According to r2SCAN, a Zn atom (bonded to 4 O and 1 H; to 3 O without the defect; 1.76 Å from the defect) at an O vacancy holding one H (charge +1; as H on metal; the missing O was bonded to 1 Ga and 2 Zn; nearest metals Zn at 2.1 Å, Ga at 2.2 Å, Zn at 2.5 Å, Zn at 3.3 Å and Ga at 3.8 Å) in reduced-density amorphous InGaZnO₄ (ρ = 5.53 g cm⁻³) (remark: such values missed their lab check; a learned potential made the glass; includes a lasting rearrangement of the glass) has a quadrupole coupling C_Q of ⁶⁷Zn of 28.4 MHz and a field-gradient asymmetry η of 0.40.